Computed values

Formula	Case	Functional	Remark	Result
TiPt8 on InP(110)	-	r2SCAN with HSE06 band edges	this method failed its lab check	E<sub>c</sub> − E<sub>F</sub> at the interface 0.27 eV; E<sub>F</sub> − E<sub>v</sub> at the interface 1.06 eV
bcc W(110) on a β-Zr<sub>2</sub>N<sub>2</sub>S(0001) substrate	-	r2SCAN+rVV10 with HSE06 band edges	this method failed a lab check: a barrier's change between two metals on one substrate	E<sub>c</sub> − E<sub>F</sub> at the interface -0.17 eV; E<sub>F</sub> − E<sub>v</sub> at the interface 1.60 eV
Ru(0001) on CeO2(111) (fluorite structure)	-	r2SCAN+rVV10 with HSE06 band edges	-	E<sub>c</sub> − E<sub>F</sub> at the interface 0.81 eV
α-In<sub>2</sub>Se<sub>3</sub> monolayer (tetrahedral In down) contacted by Re(0001)	-	r2SCAN+rVV10 with HSE06 band edges	the sheet didn't stay whole; this method failed a lab check: a barrier's change between two contacts, against spectra	E<sub>c</sub> − E<sub>F</sub> at the interface -0.014 eV; E<sub>F</sub> − E<sub>v</sub> at the interface 1.552 eV
Rh2Si on Si(001), with segregated Hf	-	r2SCAN with HSE06 band edges	this method failed its lab check	E<sub>c</sub> − E<sub>F</sub> at the interface 0.63 eV; E<sub>F</sub> − E<sub>v</sub> at the interface 0.49 eV
OsO<sub>2</sub> on top of Si(110)	-	r2SCAN with HSE06 band edges	this method failed its lab check	E<sub>c</sub> − E<sub>F</sub> at the interface 0.23 eV; E<sub>F</sub> − E<sub>v</sub> at the interface 0.88 eV
tetragonal Ta<sub>2</sub>Ni(110) on a tetragonal Ca<sub>3</sub>BN<sub>3</sub>(110) substrate	-	r2SCAN+rVV10 with HSE06 band edges	this method failed a lab check: a barrier's change between two metals on one substrate	E<sub>c</sub> − E<sub>F</sub> at the interface -0.15 eV; E<sub>F</sub> − E<sub>v</sub> at the interface 1.44 eV
amorphous Nb0.9La0.1O2.4 on GaN	-	r2SCAN with hybrid band edges	a learned potential made the glass; this method failed a lab check: barrier for electrons	conduction-band offset ΔE<sub>c</sub> (Nb<sub>0.9</sub>La<sub>0.1</sub>O<sub>2.4</sub> relative to GaN) 0.923 eV
orthorhombic V<sub>2</sub>B<sub>3</sub>(010) on a hexagonal CdSe(10-10) substrate	-	r2SCAN+rVV10 with HSE06 band edges	this method failed a lab check: a barrier's change between two metals on one substrate	E<sub>c</sub> − E<sub>F</sub> at the interface -0.16 eV; E<sub>F</sub> − E<sub>v</sub> at the interface 1.62 eV
RuSb on top of Si(001)	-	r2SCAN with HSE06 band edges	this method failed its lab check	E<sub>c</sub> − E<sub>F</sub> at the interface 0.60 eV; E<sub>F</sub> − E<sub>v</sub> at the interface 0.52 eV
TaSi2 on CdSe(0001)	-	r2SCAN with HSE06 band edges	this method failed a lab check: a barrier's change between two contacts on one III–V crystal; this method failed a lab check: a barrier's change between two nitrides or other such compounds on Si or Ge	E<sub>c</sub> − E<sub>F</sub> at the interface -0.22 eV; E<sub>F</sub> − E<sub>v</sub> at the interface 1.63 eV
YIr on top of AlN(10-10)	-	r2SCAN with HSE06 band edges	this method failed its lab check	E<sub>c</sub> − E<sub>F</sub> at the interface 2.44 eV; E<sub>F</sub> − E<sub>v</sub> at the interface 3.17 eV
Na on top of AlN(0001)	-	r2SCAN with HSE06 band edges	this method failed its lab check	E<sub>c</sub> − E<sub>F</sub> at the interface 1.77 eV; E<sub>F</sub> − E<sub>v</sub> at the interface 3.84 eV
Fm-3m NdSe(100) on I4/m Ba2CaWO6(110)	-	r2SCAN+rVV10 with HSE06 band edges	this method failed a lab check: a barrier's change between two metals on one substrate; 4f levels left out	E<sub>c</sub> − E<sub>F</sub> at the interface 0.13 eV; E<sub>F</sub> − E<sub>v</sub> at the interface 4.12 eV
Ti<sub>3</sub>Cu<sub>4</sub> on top of Ge(001)	-	r2SCAN with HSE06 band edges	this method failed its lab check	E<sub>c</sub> − E<sub>F</sub> at the interface 0.59 eV; E<sub>F</sub> − E<sub>v</sub> at the interface 0.06 eV
bcc Cr(110) on a monoclinic As<sub>2</sub>Te<sub>3</sub>(001) substrate	-	r2SCAN+rVV10 with HSE06 band edges	this method failed a lab check: a barrier's change between two metals on one substrate	E<sub>c</sub> − E<sub>F</sub> at the interface -0.11 eV; E<sub>F</sub> − E<sub>v</sub> at the interface 0.77 eV
α-FeSi<sub>2</sub> on top of Cd<sub>2</sub>SeTe(001)	-	r2SCAN with HSE06 band edges	this method failed a lab check: a barrier's change between two contacts on one III–V crystal; this method failed a lab check: a barrier's change between two nitrides or other such compounds on Si or Ge	E<sub>c</sub> − E<sub>F</sub> at the interface 0.18 eV; E<sub>F</sub> − E<sub>v</sub> at the interface 0.91 eV
Cr3Ga on c-BN(110)	-	r2SCAN with HSE06 band edges	this method failed its lab check	E<sub>c</sub> − E<sub>F</sub> at the interface 3.12 eV; E<sub>F</sub> − E<sub>v</sub> at the interface 2.67 eV
Ir<sub>2</sub>Si on top of AlAs(110)	-	r2SCAN with HSE06 band edges	this method failed its lab check	E<sub>c</sub> − E<sub>F</sub> at the interface 1.05 eV; E<sub>F</sub> − E<sub>v</sub> at the interface 0.94 eV
ScPd<sub>3</sub> on top of GaN(000-1)	-	r2SCAN with HSE06 band edges	this method failed its lab check	E<sub>c</sub> − E<sub>F</sub> at the interface -0.29 eV; E<sub>F</sub> − E<sub>v</sub> at the interface 3.44 eV
arsenic replacing silicon at the interface of TiC(111) with 4H-SiC(0001)	impurity sheet density 3.05×10¹⁴ cm⁻²	HSE06	the cell has a built-in field; a lone dopant may differ; an idealized interface; the same calculation in r2SCAN failed its lab check on Si and Ge	Φ<sub>Bn</sub> 0.99 eV; hole barrier height 2.15 eV
tetragonal MnGa(110) on a cubic BeS(110) substrate	-	r2SCAN+rVV10 with HSE06 band edges	this method failed a lab check: a barrier's change between two metals on one substrate	E<sub>c</sub> − E<sub>F</sub> at the interface 1.60 eV; E<sub>F</sub> − E<sub>v</sub> at the interface 2.47 eV
Tb on top of GaP(110)	-	r2SCAN with HSE06 band edges	this method failed a lab check: a barrier's change between two contacts on one III–V crystal; this method failed a lab check: a barrier's change between two nitrides or other such compounds on Si or Ge; 4f levels left out	E<sub>c</sub> − E<sub>F</sub> at the interface 1.16 eV; E<sub>F</sub> − E<sub>v</sub> at the interface 1.08 eV
α-MoB(001) on a hexagonal CdSe(10-10) substrate	-	r2SCAN+rVV10 with HSE06 band edges	this method failed a lab check: a barrier's change between two metals on one substrate	E<sub>c</sub> − E<sub>F</sub> at the interface 0.11 eV; E<sub>F</sub> − E<sub>v</sub> at the interface 1.35 eV
Nb<sub>3</sub>In on top of 6H-SiC(0001)	-	r2SCAN with HSE06 band edges	this method failed its lab check	E<sub>c</sub> − E<sub>F</sub> at the interface 0.74 eV; E<sub>F</sub> − E<sub>v</sub> at the interface 2.17 eV
Au(111)/zircon-type ScPO<sub>4</sub>(100)	-	r2SCAN+rVV10 with HSE06 band edges	-	E<sub>c</sub> − E<sub>F</sub> at the interface 2.56 eV
Fm-3m Ni(100) on P2/c YTaO4(11-1)	-	r2SCAN+rVV10 with HSE06 band edges	this method failed a lab check: a barrier's change between two metals on one substrate	E<sub>c</sub> − E<sub>F</sub> at the interface 1.70 eV; E<sub>F</sub> − E<sub>v</sub> at the interface 3.93 eV
amorphous Y0.9Hf0.1O1.55 on InAs	-	r2SCAN with hybrid band edges	a learned potential made the glass; this method failed its lab check	conduction-band offset ΔE<sub>c</sub> (Y<sub>0.9</sub>Hf<sub>0.1</sub>O<sub>1.55</sub> relative to InAs) 3.227 eV; valence-band offset ΔE<sub>v</sub> (barrier for holes) 2.283 eV
Ta on top of InGaAs<sub>2</sub>(001)	-	r2SCAN with HSE06 band edges	this method failed a lab check: a barrier's change between two contacts on one III–V crystal; this method failed a lab check: a barrier's change between two nitrides or other such compounds on Si or Ge	E<sub>c</sub> − E<sub>F</sub> at the interface -0.03 eV; E<sub>F</sub> − E<sub>v</sub> at the interface 0.55 eV
Cu(111)/cuprite-type Cu<sub>2</sub>O(111)	-	r2SCAN+rVV10 with HSE06 band edges	-	E<sub>c</sub> − E<sub>F</sub> at the interface 0.88 eV
Si(110)/NiSi<sub>2</sub>(110) heterointerface with Sn atoms occupying Si sites	impurity sheet density 1.59×10¹⁴ cm⁻²	HSE06	an idealized interface; the same calculation in r2SCAN failed its lab check	Φ<sub>Bn</sub> 0.40 eV; hole barrier height 0.75 eV
TaN(11-20) (P-6m2) on a trigonal ZrS<sub>2</sub>(0001) substrate	-	r2SCAN+rVV10 with HSE06 band edges	this method failed a lab check: a barrier's change between two metals on one substrate	E<sub>c</sub> − E<sub>F</sub> at the interface 0.20 eV; E<sub>F</sub> − E<sub>v</sub> at the interface 1.47 eV